DFT results

According to rev-vdW-DF2, the reaction Zn(C2H5)Cl* → Zn(C2H5)* + Cl* on W(110) (remark: this method missed its lab check; no saddle, as the path falls straight to the products; a reactant or product has no intact minimum) has an energy of the highest point on the proposed path relative to the gas-phase reactant of -1.56 eV.